First-principles data

We ran r2SCAN+rVV10 on a cluster of 4 Re atoms on the bare (0001) surface of α-Al2O3 (lowest heaped or upright form) and found that its shortest Re-Re distance within the cluster is 2.24 Å, its shortest distance to a surface O atom is 2.08 Å, its net Bader charge on the cluster is -0.05 e, its net Hirshfeld spin moment on the cluster is 0.0 μB and its adhesion energy against the free cluster frozen in this shape (positive if bound) is 6.11 eV.